Within DFT-r2SCAN, Sb7AlN4P4 (space group P3m1) (on the lattice of In7AlN4P4) is found to have a calculated electronic band gap of 0.00 eV.
Within optB88-vdW, MgSc3Pt2 (space group P4/mmm) is found to have a heat of formation of -0.93 eV per atom.
Within DFT-HSE06, KCrF2Cl2 (space group P4/mmm) (in the KTiF2Cl2 lattice) is found to have a calculated electronic band gap of 3.31 eV.
Within DFT-r2SCAN, ZrTa3Pt2Ge4 (space group Cm) (uniaxial [001] strain of +1%, laterally clamped) is found to have a calculated electronic band gap of 0.00 eV.
HgSnSeTe (space group P6_3mc) was studied in r2SCAN+rVV10, where its atomic volume equals 33.1 Å³ per atom.
CdGaSbSe (space group R3m) was studied in evGW@r2SCAN, where its calculated electronic band gap equals 1.13 eV.
Ba2Mg6SnSi2 (space group Cm) was studied in DFT-r2SCAN, where its ρ equals 3.312 g/cm³, its nearest-neighbor distance averaged over all atoms equals 2.891 Å, its a equals 17.14 Å, its cell length b equals 9.375 Å, its lattice parameter c equals 8.576 Å and its lattice parameter β (conventional cell) equals 120.0 °.
InGaAlP3 (space group P3m1) was studied in PBE0, where its calculated minimum direct energy gap equals 2.582 eV.
Ba2ZnAl (space group Imm2) ((100) biaxial strain, ε_∥ = -2.25%, ε_⊥ = 0) was studied in DFT-PBEsol (remark: doubtful: the k-mesh, or the interpolation on it, may be too coarse), where its density of states within about 0.2 eV of the Fermi energy equals 0.769 states/eV per atom, its mean carrier speed at the Fermi energy equals 3.635 10⁵ m/s and its strain-induced change in total energy equals 7.444 meV per atom.
Mn2SnSe4 (space group I-42m) was studied in DFT-PBEsol, where its heat of formation equals -0.31 eV per atom.
Within DFT-r2SCAN, ZnSnAsP (space group I2_12_12_1) (+1.2% uniaxial deformation along [100]) is found to have an atomic volume of 24.0 Å³ per atom.
TiRh4Zn2Ge (space group P4/mmm) ((001) in-plane biaxial strain of +1%) was studied in DFT-PBEsol, where its atomic volume equals 13.5 Å³ per atom.